Computed values

PBEsol gives In2GaAlS6 [R3] an E_f of -0.68 eV/atom.
SevenNet-0 (machine-learned potential) predicts that CN3Ta4 [No. 65] has an E_f of -0.89 eV/atom.
PBE predicts that Bi2O2Te [No. 139] has an E_f of -0.87 eV/atom.
SevenNet-l3i5 (machine-learned potential) predicts that CO4Si [No. 9] has an E_f of -1.80 eV/atom.